{"compound": "2H delafossite copper(I) aluminate", "system": "Cd_Cu defect, on 1 of 8 sublattice sites", "method": "GGA-PBEsol", "ΔE_sub [eV]": 1.32}
{"compound": "Se1 Te1 U1", "space_group": "#62", "method": "PET-OMat-S (machine-learned potential)", "mean atomic volume [A^3/atom]": 26.1}
{"compound": "Mn2Au3Al", "space_group": "P4mm", "system": "Cd substituting for Au (next to 4 Al, 1 Au and 5 Mn), 1 in 12", "method": "r²SCAN", "ΔE_sub [eV]": 1.18}
{"compound": "Ir2 Mo1 Ta1", "space_group": "#123", "system": "Mn_Ir defect, on 1 of 16 sublattice sites", "method": "HSE", "remark": "doubtful", "ΔE_sub [eV]": 1.59}
{"compound": "YZnSn", "space_group": "P63/mmc", "system": "In substituting for Sn, 1 in 12", "method": "HSE", "remark": "doubtful", "ΔE_sub [eV]": 0.40}
{"compound": "Pd3 Si1 Sr1", "space_group": "#129", "system": "V_Sr⁰ defect, vs. pure elements, 40 atoms/cell", "method": "LDA", "remark": "doubtful: it includes the strain energy of another functional's geometry", "defect formation enthalpy ΔH_f [eV]": 5.17}
{"compound": "orthorhombic yttrium nickelate perovskite", "method": "r²SCAN", "mean atomic volume [A^3/atom]": 10.5}
{"compound": "As2 B1 Rb3", "space_group": "#15", "system": "(110) facet, 19.5 Å thick film", "method": "HSE", "theoretical minimum direct energy gap [eV]": 1.823}
{"compound": "Ca3 Cd3 Zn1", "space_group": "#44", "method": "PET-MAD-S 1.6 (machine-learned potential)", "Hill shear modulus [GPa]": 17.38, "VRH Young's modulus [GPa]": 44.59, "ω_max(Γ) of the simulation cell [cm-1]": 180.3, "excess enthalpy over a mechanical mixture of Immm Ca₃Zn₄ and Immm Ca₃Cd₄ [meV per atom]": 1.570, "Poisson's ratio (Voigt–Reuss–Hill average)": 0.283, "longitudinal wave speed c_L in a polycrystal [km/s]": 3.528}
{"compound": "Bi2 Mg1", "space_group": "#12", "method": "LDA", "theoretical bandgap [eV]": 0.00}
{"compound": "Cr1 Ir2 Rh1", "space_group": "#40", "system": "(100) facet, 8.5 Å thick film", "method": "MS-B86bl", "remark": "doubtful: it includes the strain energy of another functional's geometry", "surface energy per unit area [J/m2]": 2.55}
{"compound": "Cs2 F6 Tl1 V1", "system": "(110)-cut slab, thickness ≈ 13 Å", "method": "HSE", "max. atomic spin moment m_s [Bohr magnetons]": 1.661}
{"compound": "Ba1 Mn1 O6 W1", "space_group": "#149", "system": "Heᵢ⁰ defect, 27 atoms/cell", "method": "MS-B86bl", "total spin moment per cell [Bohr magnetons]": 9, "max. atomic spin moment m_s [Bohr magnetons]": 2.755}
{"compound": "Al1 O6 Ta1 Zr1", "space_group": "#102", "system": "Oᵢ⁰ defect, vs. pure elements, 36 atoms/cell", "method": "HSE", "defect formation enthalpy ΔH_f [eV]": 1.66}
{"compound": "Ge1 Pb1 Si4 Sn6", "space_group": "#21", "method": "PBEsol+D3", "remark": "doubtful: it includes the strain energy of another functional's geometry", "excess enthalpy over a mechanical mixture of I4̄m2 Sn₃GeSi₂ and I4̄m2 Sn₃PbSi₂ [meV per atom]": 3.588}
{"compound": "La3 Lu1 O9 Y2", "space_group": "#156", "system": "Lu_Y⁰ defect (site 1 of 2), 30 atoms/cell", "method": "r²SCAN", "mean outward NN displacement Δr around the defect [angstrom]": -0.026, "maximum atomic displacement in the host lattice [angstrom]": 0.028}
{"compound": "La1 Si4 Sr1", "space_group": "#119", "system": "(100) facet, 8.7 Å thick film", "method": "HSE", "work function Φ [eV]": 3.29}
{"compound": "C1 Se3 Te4 Y8", "space_group": "#166", "system": "C_Se⁰ defect, vs. pure elements, 32 atoms/cell", "method": "r2SCAN+SOC", "remark": "doubtful: it includes the strain energy of another functional's geometry", "defect formation enthalpy ΔH_f [eV]": 2.57}
{"compound": "Ta2Nb2C3", "space_group": "R-3m", "system": "(10-11) surface, 10.7 Å film", "method": "HISS", "remark": "doubtful: the cells may differ in a second way, such as a distortion that only some of them made, so their differences needn't come from the stated change", "work function Φ [eV]": 4.53}
{"compound": "cesium lead tribromide (CsPbBr₃)", "space_group": "#63", "system": "(100) facet, 6.7 Å thick film", "method": "HISS+SOC", "theoretical bandgap [eV]": 1.68}
{"compound": "copper gallium selenide (CuGaSe₂)", "space_group": "#121", "method": "OFR2", "formation energy per atom [eV/atom]": -0.39, "observed": "CuGaSe2 (I-42d): formation enthalpy -316.6 kJ/mol"}
{"compound": "K3 S4 W1", "space_group": "#217", "system": "(001) facet, 19.0 Å thick film", "method": "r2SCAN+SOC", "theoretical bandgap [eV]": 0.00}
{"compound": "Al1 P3 Si1", "space_group": "#62", "method": "MACE-MPA-0 (machine-learned potential)", "formation energy per atom [eV/atom]": -0.27}
{"compound": "Ag1 Cu2 Ru1", "space_group": "#156", "method": "BEEF-vdW", "theoretical bandgap [eV]": 0.00}